First-principles data

PBE run on CsCu₃S₂ (space group P-3m1), -1.5% axial strain in the [1-100] direction finished: cell parameter a = 5.362 Å, unit-cell parameter c = 6.789 Å, ρ_calc = 3.770 g/cm^3, mean NN distance = 2.419 Å, shortest bond length from Cs to its first coordination sphere = 3.622 Å, longest Cs bond length in the first coordination shell = 3.635 Å
PBE+U run on AgMnMoO₄ (space group Imma) finished: cell parameter a = 6.362 Å, length of lattice vector b = 6.694 Å, unit-cell parameter c = 8.964 Å
rev-vdW-DF2 run on Si₇C₄Ge₃ (space group R3m), pressure: 1.5 GPa finished: cell parameter a = 3.037 Å, unit-cell parameter c = 73.93 Å, ρ_calc = 3.902 g/cm^3, mean NN distance = 2.084 Å, shortest bond length from Si to its first coordination sphere = 1.841 Å, longest Si bond length in the first coordination shell = 2.722 Å
PBE run on ZrMoN2 (space group P-3m1) finished: cell parameter a = 2.966 Å, unit-cell parameter c = 5.832 Å, ρ_calc = 8.040 g/cm^3, mean NN distance = 2.226 Å, shortest bond length from Mo to its first coordination sphere = 2.203 Å, longest Mo bond length in the first coordination shell = 2.203 Å
PBE+U run on MgZnMn₃O₈ (space group P6₃mc) finished: cell parameter a = 5.845 Å, unit-cell parameter c = 9.344 Å
PBEsol run on PtPdGeSi (space group Pm), -2% axial strain in the [100] direction finished: cell parameter a = 5.563 Å, length of lattice vector b = 3.602 Å, unit-cell parameter c = 6.099 Å, ρ_calc = 10.93 g/cm^3, mean NN distance = 2.448 Å, shortest bond length from Si to its first coordination sphere = 2.398 Å
LDA run on PbSnSeTe (space group P4/mmm), -1% axial strain in the [110] direction finished: cell parameter a = 4.341 Å, unit-cell parameter c = 6.141 Å, ρ_calc = 7.639 g/cm^3, mean NN distance = 3.054 Å, shortest bond length from Se to its first coordination sphere = 3.054 Å, longest Se bond length in the first coordination shell = 3.086 Å
PBE run on CaSc₂NbO₆ (space group R32), pressure: 9 GPa finished: cell parameter a = 5.568 Å, unit-cell parameter c = 13.25 Å, ρ_calc = 4.467 g/cm^3, mean NN distance = 1.986 Å, shortest bond length from O to its first coordination sphere = 1.927 Å, longest O bond length in the first coordination shell = 2.191 Å
PBEsol run on RbLaAsCl (space group R3m), +1% biaxial strain in the (0001) plane finished: cell parameter a = 4.476 Å, unit-cell parameter c = 22.92 Å, ρ_calc = 4.194 g/cm^3, mean NN distance = 3.094 Å, shortest bond length from As to its first coordination sphere = 2.900 Å, longest As bond length in the first coordination shell = 2.900 Å
PBE run on Ta₂TiCo₉ (space group P-3m1) finished: cell parameter a = 5.112 Å, unit-cell parameter c = 6.257 Å, ρ_calc = 11.03 g/cm^3, mean NN distance = 2.540 Å, shortest bond length from Ti to its first coordination sphere = 2.534 Å, longest Ti bond length in the first coordination shell = 2.556 Å
r²SCAN run on Mg₃Sb₂ (space group P-3m1), biaxially strained by -0.75% in the (0001) plane finished: cell parameter a = 4.533 Å, unit-cell parameter c = 7.271 Å, ρ_calc = 4.060 g/cm^3, mean NN distance = 2.865 Å, shortest bond length from Sb to its first coordination sphere = 2.806 Å, longest Sb bond length in the first coordination shell = 3.100 Å [lab value: unstrained Mg3Sb2 (P-3m1): density 4.088 g/cm³ (298 K); unstrained Mg3Sb2 (α, P-3m1): a = 4.568, c = 7.229 Å]
PBE run on WTe₂, two-dimensional structure, uniaxial strain εyy = +2%, y in-plane and ⊥ shortest lattice vector finished: cell parameter a = 3.464 Å, length of lattice vector b = 6.438 Å, mean NN distance = 2.755 Å, distance between the outermost atomic planes = 4.164 Å, shortest bond length from Te to its first coordination sphere = 2.711 Å, longest Te bond length in the first coordination shell = 2.869 Å
r²SCAN run on HfWN (space group P31m), biaxially strained by +0.8% in the (11-20) plane finished: cell parameter a = 5.326 Å, unit-cell parameter c = 5.009 Å, ρ_calc = 15.34 g/cm^3, mean NN distance = 2.134 Å, shortest bond length from N to its first coordination sphere = 2.069 Å, longest N bond length in the first coordination shell = 2.239 Å
r²SCAN run on Sc₃Ga₂AlN₆ (space group Cm) finished: cell parameter a = 11.43 Å, length of lattice vector b = 3.372 Å, unit-cell parameter c = 7.733 Å, ρ_calc = 4.327 g/cm^3, mean NN distance = 1.971 Å, lattice parameter β (conventional cell) = 97.10 degrees
r²SCAN run on Sn₂TiGeS₄Se₄ (space group C2) finished: cell parameter a = 8.330 Å, length of lattice vector b = 10.01 Å, unit-cell parameter c = 8.233 Å, ρ_calc = 3.881 g/cm^3, mean NN distance = 2.323 Å, lattice parameter β (conventional cell) = 91.37 degrees
PBE run on InTe₂ (space group P-3m1), biaxially strained by -2% in the (001) plane finished: cell parameter a = 4.295 Å, unit-cell parameter c = 5.685 Å, ρ_calc = 6.765 g/cm^3, mean NN distance = 3.002 Å, shortest bond length from In to its first coordination sphere = 3.002 Å, longest In bond length in the first coordination shell = 3.003 Å
PBEsol run on MoRu₃ (space group Imm2), -0.75% axial strain in the [001] direction finished: cell parameter a = 2.725 Å, length of lattice vector b = 8.620 Å, unit-cell parameter c = 4.670 Å, ρ_calc = 12.09 g/cm^3, mean NN distance = 2.646 Å, shortest bond length from Ru to its first coordination sphere = 2.643 Å
PBE run on CoAgCu₃ (space group Imm2) finished: cell parameter a = 2.643 Å, length of lattice vector b = 3.662 Å, unit-cell parameter c = 13.44 Å, ρ_calc = 9.123 g/cm^3, mean NN distance = 2.539 Å, shortest bond length from Ag to its first coordination sphere = 2.643 Å
PBE+D3(BJ) run on MoAsBr (space group R3m) finished: cell parameter a = 3.260 Å, unit-cell parameter c = 19.31 Å, ρ_calc = 7.029 g/cm^3, mean NN distance = 2.566 Å, shortest bond length from Br to its first coordination sphere = 2.588 Å, longest Br bond length in the first coordination shell = 2.588 Å
PBEsol run on L21 Ni₂ZnGe finished: cell parameter a = 5.728 Å, ρ_calc = 9.028 g/cm^3, mean NN distance = 2.480 Å
PBE+U run on LiTb₄CrO₈ (space group Cmmm) finished: cell parameter a = 5.285 Å, length of lattice vector b = 11.93 Å, unit-cell parameter c = 5.266 Å
r²SCAN run on CuCdGaO₃ (space group P3m1), pressure: 4 GPa finished: cell parameter a = 3.040 Å, unit-cell parameter c = 8.138 Å, ρ_calc = 7.488 g/cm^3, mean NN distance = 2.088 Å, shortest bond length from O to its first coordination sphere = 1.991 Å, longest O bond length in the first coordination shell = 2.273 Å
PBE+D3(BJ) run on Hf2Pt2SSe7 (space group P3m1), -0.75% biaxial strain in the (0001) plane finished: cell parameter a = 3.676 Å, unit-cell parameter c = 22.53 Å, ρ_calc = 8.386 g/cm^3, mean NN distance = 2.564 Å, shortest bond length from Se to its first coordination sphere = 2.504 Å, longest Se bond length in the first coordination shell = 2.674 Å
PBE run on Sm₂NiSi₄ (space group Cmcm) finished: cell parameter a = 3.848 Å, length of lattice vector b = 37.49 Å, unit-cell parameter c = 3.820 Å